DFT results

[rev-vdW-DF2] surface reaction MoO₂Cl₂* → MoOCl₂* + O* on silicon-terminated tetragonal MoSi₂(112) precovered with 4.0 N(CH₃)₂/nm², simulation cell of 1.24 nm² in the surface plane (remark: the surface itself rearranges): dTS(Mo-O), breaking bond = 2.43 Å, absolute value of the transition-state imaginary frequency, frozen slab = 170 cm-1, net Bader charge of the adsorbate at the transition state = -3.20 e, ΔZPE‡ (forward) = -0.02 eV